{"compound": "α-cristobalite SiO₂(101) surface with 4.9 single silanols/nm²", "system": "etch step (*O)3TiF + HF(g) + H2O(g) → (*O)2TiF2···*OH + H2O(g) (HF adding across the Ti-O back bond, with H2O as the proton's relay; Ti in place of the reacting Si atom), simulation cell of 1.63 nm²", "method": "HSE06-D3(BJ)//r2SCAN+rVV10", "remark": "r2SCAN+rVV10 missed its lab check on barriers; a lower adsorbed state, with the proton already passed, may exist", "activation energy from the adsorbed state [eV]": 0.25}
{"compound": "hydrogen interstitial in melt-quenched amorphous InGaZnO₄ (270 K/ps)", "system": "number of atoms: 168, sample index: 3", "method": "HSE06 (relaxed in HSE06)", "remark": "a learned potential made the glass; the activation energy is too high, to judge by measurements", "long-range Em from the lowest-energy site in the +1 charge state [eV]": 1.57}
{"compound": "HfSiO4", "space_group": "I41/amd", "system": "B on Si's site, charge -1, atom: Hf with 8 O at 2.11 to 2.38 Å, 2.8 Å from the defect", "method": "r2SCAN ΔSCF", "remark": "such values missed their lab check, which had only other elements; the frozen core may make Hf's shifts 10 to 20% too large", "Hf 4f core-level shift (CLS) referenced to the ideal bulk crystal [eV]": -0.50, "Hf 4f BE shift due to initial-state effects, relative to the perfect lattice [eV]": -0.46, "final-state relaxation contribution to the Hf 4f BE shift from the perfect-lattice value [eV]": -0.04}
{"compound": "wurtzite AlN", "space_group": "P6₃mc", "system": "N vacancy, charge state +3, free-carrier scattering neglected, directionally averaged", "method": "r2SCAN + T-matrix and Boltzmann transport", "remark": "this method missed its lab check on dopants that give free carriers; the defect's scattering is probably a little low; a lower structure may have been missed; this charge state may not be the stable one", "critical defect concentration for a 10% drop in κL at 300 K [cm⁻³]": 4.2e+18, "critical defect concentration for a 50% drop in κL at 300 K [cm⁻³]": 6e+19}
{"compound": "bare Mo(110) slab", "system": "reaction HfCl4 → HfCl4* (between the inhibitors) at a full inhibitor layer of 3-hexyne (bound by hexyne → C6H9* + ½ H2; 3.3 per nm²), less one molecule per cell,, A = 1.54 nm² per cell", "method": "r2SCAN+rVV10", "remark": "not checked against measurements", "ΔE, separated reactants → adsorbed products [eV]": -2.06}
{"compound": "amorphous HfO₂ with 6.7 OH/nm²", "system": "reaction O-H* + MoCl5 → O-MoCl4* + HCl at a full inhibitor layer of acetylacetone (enol) (bound by Hacac + OH* → C5H7O2* + H2O; 3.3 per nm²), less one molecule per cell,, 1.19 nm² supercell, gas pressure 10 Pa", "method": "transition-state theory on optB88-vdW//r2SCAN+rVV10", "remark": "not checked against measurements; one patch of a glass that a learned potential made; with estimated vibrations", "Arrhenius activation energy referenced to the adsorbed state at 400 °C [eV]": 0.57, "log k (base 10, k in s⁻¹) for the surface reaction from the adsorbed state at 400 °C": 7.8, "log10 kr (reverse reaction, kr in s⁻¹) at 400 °C": 6.5, "log10 of the reactive sticking coefficient at 400 °C": -2.6}
{"compound": "a-InGaZnO (In:Ga:Zn = 5:1:6)", "system": "In atom (bonded to 6 O; 2.58 Å from the defect) at interstitial H (charge +1; as a hydroxyl; nearest metals Zn at 2.2 Å, Zn at 2.5 Å, In at 2.6 Å, In at 2.7 Å and Ga at 2.9 Å)", "method": "DFT-r2SCAN", "remark": "not checked against measurements; a learned potential made the glass; without the cell's charged background, about 0.2 eV higher per unit of positive charge; with the core hole its sign may differ", "In 1s BE shift (initial state only) vs. mean In BE of the defect-free film [eV]": 0.21, "initial-state ΔBE(In 1s) vs. the same atom without the defect [eV]": 0.33}
{"compound": "Ru(0001) (clean surface)", "system": "Mo atom (bonded to 5 C, and to 4 Ru of the surface) of intact adsorbed Mo(C6H6)2, adsorbed at a surface density of 0.99 × 10¹⁴ per cm²", "method": "r2SCAN ΔSCF on r2SCAN+rVV10 geometries", "remark": "its lab check passed, but had no case like this; partly dissociated, with a bond stretched by over 18%; its calibration, in a metal, may not carry over; at best metastable, as a reacted form is lower; less sure for a transition metal in a compound", "Mo 3d5/2 binding energy (referenced to the Fermi level, calibrated to one measured line) [eV]": 227.80}
{"compound": "HfO₂ with the monoclinic P21/c structure, Sr acceptors on 6.25% of the cation sublattice, O-site vacancies (3.12%) providing charge compensation", "system": "epitaxially strained to the (001) plane of the polar phase at -2% biaxial strain, in its own lowest-energy orientation, single Hf₃₀Sr₂O₆₂ SQS", "method": "DFT-r2SCAN", "remark": "not checked against measurements", "shortest cell edge in the pseudocubic setting [Å]": 4.935, "intermediate pseudo-cubic cell parameter [Å]": 5.168, "longest pseudocubic lattice parameter [Å]": 5.404}
{"compound": "reaction Rh(cod)Cp(g) + 13 NH3(g) → Rh(s) + 13 HCN(g) + 43/2 H2(g)", "system": "cod: 1,5-cyclooctadiene", "method": "ωB97M(2) with measured sublimation enthalpies", "remark": "the same calculation in ωB97M-V missed its lab check", "heat of reaction at 298 K (ΔH) [eV]": 22.73}
{"compound": "AlMe3 adsorbed on amorphous Al2O3 with 7.2 OH per nm²", "system": "undissociated, 0.90 molecules/nm²", "method": "r2SCAN+rVV10", "remark": "not checked against measurements; one small patch, and a learned potential made the glass; the surface is metastable, as it has a lower form; at best metastable, as a reacted form is lower in r2SCAN+rVV10; a bond of the surface opens", "Ead with ½ E(Al2Me6) as the gas-phase reference [eV]": -1.34}
{"compound": "B3-type ZnO with Sr at 25% cation-site occupancy", "system": "fully relaxed Zn₃₆Sr₁₂O₄₈ supercell, one special quasi-random structure", "method": "DFT-PBEsol", "remark": "not checked against measurements", "ΔE vs. wurtzite (B4) [meV per formula unit]": 43.7}
{"compound": "the gas-phase ion-pair formation e⁻ + TiOI2 → TiI2⁺ + O⁻ + e⁻", "method": "r2SCAN-D4//ωB97X-D3(BJ)", "remark": "not checked against measurements", "thermochemical threshold Eth(0 K) [eV]": 12.93}
{"compound": "a stack of amorphous ZrO2 between TiN(001) electrodes with 5.2 more O per nm²", "system": "interface 1", "method": "DFT-HSE06", "remark": "one small model of the interface; this method failed its lab check on electron barriers", "valence band offset between the electrode Fermi level and the oxide VBM [eV]": 2.93}
{"compound": "W(100) with one top-layer W atom replaced by Si", "method": "rev-vdW-DF2", "height h of Si above the top atoms of the bare surface [Å]": -0.12, "displacement Δr of Si from its nominal lattice site [Å]": 0.22, "shortest Si–W distance [Å]": 2.61, "net Bader charge of Si [e]": -0.39, "greatest distance moved by a host atom [Å]": 0.28}
{"compound": "cubic cobalt silicide (CoSi)", "space_group": "P2₁3", "system": "point defect Va_Co", "method": "RPBE + dilute-defect thermodynamics", "remark": "not checked against measurements", "low-temperature effective formation energy at exact stoichiometry [eV]": 1.15}
{"compound": "monoclinic Ga₂O₃", "system": "point defect Va_Ga, charge +1, spin 1, on the Ga site with 4 O at a mean 1.84 Å, about C1 symmetry, nucleus: Ga with 4 O at 1.80 to 1.99 Å, 6.39 Å from the atom with the most spin", "method": "DFT-HSE06", "remark": "a lower, rearranged state exists; the state is in doubt; the isotropic part lacks core polarization", "A_iso(⁶⁹Ga) [MHz]": -13.9, "Ga-69 dipolar hyperfine constant A_dip (A∥ = A_iso + 2A_dip) [MHz]": 0.68}
{"compound": "Si-Si oxidation in the SiH₂(SiH₃)-SiH₃ silicon cluster model by H₂SO₅(aq)", "system": "3 extra waters included explicitly, relative to the preassociated etchant at 1 M, single-step oxidation path", "method": "r2SCAN-D4/SMD//B3LYP-D4", "remark": "this method missed its lab check", "free energy of activation ΔG_act (25 °C, max. rise from reactants or any prior minimum) [kJ mol⁻¹]": 82.4, "log10 of the reaction rate per bond in 1/s from the Eyring equation at 25 °C with the preassociated etchant complex at 1 M": -1.6}
{"compound": "gas-phase reaction GaH2(NEt2) → GaH2(NHEt) + C2H4", "method": "transition-state theory on PBE0-D3(BJ)//ωB97M-V", "remark": "not checked against measurements", "log10 k_uni (s⁻¹) in the high-pressure limit at 200 °C": -18.6, "log10 k_uni (s⁻¹) in the high-pressure limit at 300 °C": -12.9, "log10 k_uni (s⁻¹) in the high-pressure limit at 400 °C": -8.9}
{"compound": "wurtzite Al0.75Sc0.25N with Be on 2.08% of the cation sites and O on 2.08% of the anion sites", "system": "stress-free, one quasi-random Al35Sc12BeN47O cell", "method": "DFT-r2SCAN", "clamped static relative permittivity perpendicular to the c axis": 9.02, "static dielectric constant along c at fixed strain": 12.00}
{"compound": "bare Cu(111) slab", "system": "reaction [C2H5O]* + Hf(NMe2)4 → NMe2* + [C2H5O]Hf(NMe2)3 (Hf(NMe2)4 = tetrakis(dimethylamido)hafnium) at a full inhibitor layer of ethanol (bound by EtOH → C2H5O* + ½ H2; 4.7 per nm²), less one molecule per cell,, A = 1.48 nm² per cell", "method": "rev-vdW-DF2//r2SCAN+rVV10", "remark": "not checked against measurements; from a constrained structure, not a true saddle; the top may be a constrained point on the way into the layer", "apparent barrier (transition state vs. separated reactants) [eV]": -0.05, "activation barrier from the adsorbed state [eV]": 0.53}
{"compound": "gas-phase dissociation In(OiPr)2⁻ → In(OiPr)⁻ + OiPr", "method": "ωB97M-V//ωB97X-D3(BJ)", "remark": "not checked against measurements", "E_diss at 0 K [eV]": 3.68}
{"compound": "wurtzite AlN with Mg on 6.25% of the cation sites and Mo on 2.08% of the cation sites", "system": "stress-free, one quasi-random Al44Mg3MoN48 cell", "method": "DFT-PBEsol", "remark": "the same calculation in r2SCAN+rVV10 missed its lab check", "ε∞,⊥": 4.82, "high-frequency relative permittivity ε∞ along c": 5.19}
{"compound": "a-Si₃N₄ with 4.3 NH₂/nm² and 4.3 NH/nm²", "system": "reaction [C11H19O2]* + Mo(CO)6 → [C11H19O2]Mo(CO)5* + CO at a full inhibitor layer of 2,2,6,6-tetramethyl-3,5-heptanedione (enol) (bound by Hthd + NH2* → C11H19O2* + NH3; 1.7 per nm²), less one molecule per cell,, 1.16 nm² supercell, gas pressure 10 Pa", "method": "transition-state theory on optB88-vdW//r2SCAN+rVV10", "remark": "not checked against measurements; its edge-sharing tetrahedra may be unusually reactive; one patch of a glass that a learned potential made; the reference layer relaxed to a lower form; the slab has a lower form; with estimated vibrations", "log k (base 10, k in s⁻¹) for the surface reaction from the adsorbed state at 250 °C": -3.1}
{"compound": "an isolated pair of neutral O and As atoms", "system": "lowest electronic state found, the interaction energy over the bare nuclei's repulsion", "method": "scalar-relativistic r2SCAN", "remark": "not checked against measurements", "screening function of the repulsive pair potential at 1 Å": 0.00874, "screening function of the repulsive pair potential at 1.1 Å": 0.00454, "screening function of the repulsive pair potential at 1.2 Å": 0.00174, "screening function of the repulsive pair potential at 1.3 Å": -5.7e-05, "screening function of the repulsive pair potential at 1.4 Å": -0.00116}
{"compound": "SiGe (F-43m) with C on 3.7% of the Si sites (8.7×10²⁰ cm⁻³)", "system": "ordered alloy, periodic array of neutral dopants, at the undoped r2SCAN lattice, no spin-orbit coupling", "method": "DFT-r2SCAN", "remark": "not checked against measurements", "conduction band edge shift ΔEc on doping (lowest split level) [eV]": -0.026, "Bloch spectral weight of the lowest-lying level of the split CB edge [%]": 57, "ΔE of the second-lowest split CBM level (doped minus undoped) [eV]": 0.043, "unfolded spectral weight of the second-lowest component of the split conduction band minimum [%]": 40}
{"compound": "Al(Me-amd) adsorbed on Co(0001)", "system": "Me-amd: N,N'-dimethylacetamidinate", "method": "rev-vdW-DF2", "remark": "this method missed its lab check", "formation energy relative to Al(s), CH₄(g), NH₃(g) and H₂(g) [eV]": 2.02}
{"compound": "RuAl(110) (clean surface)", "system": "surface Ru atom (bonded to 6 Al and 4 Ru, and to N of the adsorbate; 0.1 Å above the adsorbate-free surface's top heavy atom; one of 2 alike) beside adsorbed atomic N, adsorbed at a surface density of 1.00 × 10¹⁴ per cm²", "method": "RPBE ΔSCF on r2SCAN+rVV10 geometries", "remark": "its lab check passed, but had no case like this; its calibration, in a metal, may not carry over", "Ru 3d5/2 binding energy (referenced to the Fermi level, calibrated to one measured line) [eV]": 279.38}